Calculated properties

BaMo2F8 in Immm by HSE06 (remark: not the ground state) → net magnetization 0.55 μB per atom